First-principles data

We ran rSCAN on a (110)-oriented surface of CsCl-type LiAg (space group No. 221) (9.0 Å slab) (remark: doubtful: it includes the strain energy of another functional's geometry) and found that its surface energy γ is 0.65 J/m².